DFT (PBE) predicts that U2CsTe6 in Immm has a mass per unit volume of 6.84 g/cm^3, a ΔE vs. competing phases of -53 meV/atom, an E_coh per atom of 3.80 eV atom⁻¹ and a density of states at the Fermi energy of 1.31 per eV per atom.

r2SCAN meta-GGA predicts that Na3Nb2O4 in R-3m has a mass per unit volume of 4.69 g/cm^3, a ΔE vs. competing phases of 58 meV/atom, an E_coh per atom of 5.19 eV atom⁻¹ and a density of states at the Fermi energy of 0.04 per eV per atom.

r2SCAN meta-GGA predicts that AlN in P4_2/mnm has a mass per unit volume of 3.14 g/cm^3, a ΔE vs. competing phases of 32 meV/atom and an E_coh per atom of 5.79 eV atom⁻¹. Experiment gives AlN (P63mc) a cohesive energy of 5.76 eV per atom (heats of formation). Experiment gives AlN (wurtzite, P63mc) a density of 3.3 g/cm³ (298 K).

r2SCAN+rVV10 gives Pb3Rb2O7 in P31m a mass per unit volume of 7.08 g/cm^3, a ΔE vs. competing phases of 185 meV/atom and an E_coh per atom of 3.68 eV atom⁻¹.